{"compound": "Hf at the Cu Σ11 (113) symmetric tilt GB with [1-10] tilt axis (fcc)", "system": "solute concentration at the boundary of 1 atom/0.85 nm²", "method": "PBEsol", "remark": "only its sign in r2SCAN was checked against measurements", "Rice-Wang embrittlement energy per solute atom, signed negative for embrittlers and positive for cohesion enhancers, solute not redistributed after cleavage [eV]": 0.55}
{"compound": "Re at the coincidence interface of Mo(110) with two sheets of graphene", "system": "one solute atom per 1.12 nm², matched at 16:22 surface cells, rotated by 6.2°, graphene strained by -0.1% and -2.6%", "method": "r²SCAN+rVV10", "remark": "the same calculation in r2SCAN missed its lab check; an idealized interface, with no sites tried inside the graphene", "effect of solute on work of separation, per solute atom, Rice-Wang (positive = cohesion-enhancing, negative = embrittling), Mo-side fracture surface carrying the solute [eV]": 0.05, "areal change in interface separation energy caused by the solute, solute left on the Mo surface [J/m^2]": 0.01}
{"compound": "Mo substituting for Si at the coincidence interface of tetragonal WSi2(110) with Ti-terminated TiN(111)", "system": "one solute atom per 0.71 nm², matched at 4:9 surface cells, rotated by 0.2°, TiN strained by 1.2% and 0.4%", "method": "RPBE", "remark": "the same calculation in r2SCAN missed its lab check; an idealized interface, with no sites tried inside the TiN; the conductor would break within itself first", "Rice-Wang ΔW_sep per solute, solute retained on the cleaved TiN surface (< 0 embrittling) [eV]": 1.93}
{"compound": "Mn_Si at the coincidence-site interface between C54 TiSi2(001) and Ru(0001)", "system": "one solute atom every 0.79 nm², ruthenium strained 2% and 1.4% to fit a 1:3 ratio of surface cells at 29.9° rotation, in the setting with a shortest and c longest", "method": "RPBE", "remark": "the same calculation in r2SCAN missed its lab check; an idealized interface, with no sites tried inside the Ru; the conductor would break within itself first", "effect of solute on work of separation, per solute atom, Rice-Wang (positive = cohesion-enhancing, negative = embrittling), Ru-side fracture surface carrying the solute [eV]": 0.19}
{"compound": "interfacial Y at coincident Mo(001)/TiN(001)", "system": "Γ = 1/0.79 atoms/nm², 8:9 interface supercell, twisted by 45°, TiN lattice strained -0.7% and -0.7%", "method": "r2SCAN", "remark": "this method missed its lab check; an idealized interface, with no sites tried inside the TiN; may not be fully relaxed", "Rice-Wang ΔW_sep per solute, solute retained on the cleaved TiN surface (< 0 embrittling) [eV]": 2.57, "solute-induced change in the work of separation per unit area, with the solute left on the TiN fracture surface [J/m^2]": 0.52}
{"compound": "Bi segregant at the Σ3 (112)[1-10] STGB in bcc Mo", "system": "solute concentration at the boundary of 1 atom/0.73 nm²", "method": "RPBE", "remark": "only its sign in r2SCAN was checked against measurements", "Rice-Wang embrittlement energy per solute atom, signed negative for embrittlers and positive for cohesion enhancers, solute not redistributed after cleavage [eV]": -3.81}
{"compound": "interstitial H at the coincidence interface of B20 CoSi(001) with O-terminated α-quartz SiO2(0001)", "system": "one solute atom per 1.54 nm², matched at 8:7 surface cells, rotated by 0°, SiO2 strained by 2.9% and 1.8%", "method": "r2SCAN", "remark": "this method missed its lab check; an idealized interface, with no sites tried inside the SiO2; the partner has distorted; r2SCAN probably overstates its magnetism; the host has moments that may be an artifact; the interface was relaxed in a higher electronic state; the conductor would break within itself first; the fracture surfaces are metastable; the bare oxygen-rich face may have a lower form", "Rice-Wang ΔW_sep per solute, solute retained on the cleaved CoSi surface (< 0 embrittling) [eV]": -0.37, "solute-induced change in the work of separation per unit area, with the solute left on the CoSi fracture surface [J/m^2]": -0.04}
{"compound": "Ag substituting for Cu at the Σ5 (310)[001] symmetric tilt grain boundary in θ-CuAl2", "system": "one solute atom per 0.91 nm²", "method": "RPBE", "remark": "not checked against measurements", "change in ideal work of separation per segregant atom, Rice-Wang thermodynamic model, segregant at its most favourable site on either fracture surface (negative if embrittling) [eV]": -0.56}
{"compound": "Cu substituting for Si at the coincidence interface of tetragonal MoSi2(110) with bcc Ta(110)", "system": "1 solute per 1.06 nm², 3:7 surface unit cell match, twist angle 24.7°, Ta strain 1.4% and -3.1%", "method": "RPBE", "remark": "the same calculation in r2SCAN missed its lab check; an idealized interface, with no sites tried inside the Ta; the conductor would break within itself first", "effect of solute on work of separation, per solute atom, Rice-Wang (positive = cohesion-enhancing, negative = embrittling), Ta-side fracture surface carrying the solute [eV]": -0.25}
{"compound": "interstitial F at the NiAl(110)/N-terminated wurtzite AlN(000-1) coincidence interface", "system": "Γ = 1/0.93 atoms/nm², 8:11 interface supercell, twisted by 12.4°, AlN lattice strained 3.7% and -2.7%", "method": "PBEsol", "remark": "the same calculation in r2SCAN missed its lab check; an idealized interface, with no sites tried inside the AlN; a lower, rearranged form on a fracture surface isn't counted; the conductor would break within itself first", "Rice-Wang ΔW_sep per solute, solute retained on the cleaved NiAl surface (< 0 embrittling) [eV]": -1.33}
{"compound": "Ni at the coincidence interface of Mo(110) with bcc Ta(110)", "system": "one solute atom per 0.63 nm², matched at 9:8 surface cells, rotated by 19.5°, Ta strained by 1.1% and 1.1%", "method": "r2SCAN", "remark": "this method missed its lab check; an idealized interface, with no sites tried inside the Ta; an atom of the conductor has entered the other material", "effect of solute on work of separation, per solute atom, Rice-Wang (positive = cohesion-enhancing, negative = embrittling), Ta-side fracture surface carrying the solute [eV]": -0.88, "areal change in interface separation energy caused by the solute, solute left on the Ta surface [J/m^2]": -0.22}
{"compound": "substitutional Mo on the Co site at the coincidence-site interface of Si-terminated CoSi2(111) and N-terminated WC-structured TaN(0001)", "system": "Γ = 1/0.86 atoms/nm², 7:12 interface supercell, twisted by 10.9°, TaN lattice strained -2.2% and -2.2%", "method": "PBEsol", "remark": "the same calculation in r2SCAN missed its lab check; an idealized interface, with no sites tried inside the TaN; a lower structure may exist; the clean interface may be only metastable; the conductor would break within itself first; the fracture surfaces are metastable", "Rice-Wang ΔW_sep per solute, solute retained on the cleaved TaN surface (< 0 embrittling) [eV]": 0.18}